## Y2Zr5O13 (R3), O vacancy
the study of a defect (r²SCAN, against HSE06's band edges) results
mid-gap defect formation enthalpy ΔH$_{f}$(V_O) under extreme oxygen-poor growth conditions: -2.38 eV

## trigonal La$_{5}$O$_{12}$Sm$_{3}$ (#156), O vacancy defect
the study of a defect (r²SCAN, against HSE06's band edges) results
mid-gap defect formation enthalpy ΔH$_{f}$(V_O) under extreme oxygen-poor growth conditions: -2.24 eV